Simulation summary

CsMgZn₃P₃ in Pmm2 by DFT-HSE06 → energy of formation -0.49 eV per atom